Calculated properties

Within r2SCAN+D3(BJ), Sr2Ca4TeSe5 in C2, no. 5 is found to have a calculated VBM–CBM gap of 2.38 eV.